Simulation summary

Crystal, Space group, Method, Remark, Result, expt.
NaCl-type RbI, -, r²SCAN, -, ΔE (zinc blende − this structure) 137 meV atom⁻¹, -
Ti6O, No. 163, r²SCAN, -, B_0 141 GPa, -
Bi2O2S, No. 58, r2SCAN+rVV10, -, magnetic moment per atom 0.0 Bohr magnetons per atom, -
(11-1) ZrSnO4 surface, No. 13, r²SCAN, -, surface energy per unit area 1.3 J/m^2, -
tetragonal Mo5Si3, -, "a learned potential, quasi-harmonic to first order, on a structure that the potential relaxed and DFT didn't", -, "α_L (directional avg., 300 K, ML potential) 6.7 ppm/K; average coefficient of linear thermal expansion between 300 and 1000 K from a machine-learned interatomic potential 7.3 ppm/K; MLIP-predicted mode-averaged Gruneisen parameter at T = 300 K 1.91; constant-volume temperature derivative of pressure at 300 K from a machine-learned force field 4.91 MPa/K; MLIP-predicted coefficient of thermal expansion α_a at 300 K 4.9 ppm/K; b-axis CTE at 300 K (ML potential) 4.9 ppm/K", linear thermal expansion coefficient 6.7 10⁻⁶/K
ordered GaSn0.5Si0.5S3, No. 43, r2SCAN+rVV10, -, magnetic moment per atom 0.0 Bohr magnetons per atom, -
Ba8Bi4O17, No. 8, "an optimally tuned hybrid (PBE-based, with a spin-orbit correction)", -, calculated lowest direct band gap minus fundamental band gap from the optimally tuned hybrid 0.00 eV, -
Hf3TiC4, No. 221, "r2SCAN+DMFT at 600 K with a fixed double counting, paramagnetic", -, DMFT gap in the paramagnetic phase 0.0 eV; DMFT mass enhancement 1/Z 1.02; DMFT Sommerfeld coefficient per mole of formula units 2.2 mJ/(mol K²); equal-time local moment from DMFT 1.465 Bohr magnetons; long-time local moment from DMFT 0.00 Bohr magnetons, -
Sr(SCN)2, C2/c, HSE06, -, calculated direct band gap 5.05 eV, -
Sc7V9O24, No. 1, r2SCAN+U, -, ρ_calc 4.35 g cm⁻³; formation energy ΔE_cp relative to the most competing phases 13 meV atom⁻¹, -
SrMg2O3, No. 36, r²SCAN, -, formation energy from the elements -2.9 eV/atom, -
SrDy2O4, No. 62, HISS, 4f levels left out, HISS-predicted energy gap 6.02 eV; calculated excess of the smallest direct bandgap over the fundamental bandgap at the HISS level 0.00 eV, -